First-principles data

| crystal | system | method | remark | initial-state contribution to the O 1s binding energy shift from the average over O atoms in the defect-free film [eV] | initial-state oxygen 1s core-electron binding energy minus that of the same atom without the defect [eV] |
|---|---|---|---|---|---|
| amorphous InGaZnO<sub>4</sub> generated with a cooling rate of 3 K/ps | O atom (bonded to 2 In, 1 Ga and 1 Zn; 2.76 Å from the defect) at interstitial H (charge +1; as a hydroxyl; nearest metals Zn at 2.3 Å, Ga at 2.4 Å, Zn at 2.4 Å, In at 2.6 Å and Zn at 2.7 Å) | DFT (r2SCAN) | not checked against measurements; a learned potential made the glass; without the cell's charged background, about 0.2 eV higher per unit of positive charge; with the core hole its sign may differ | -0.15 | 0.01 |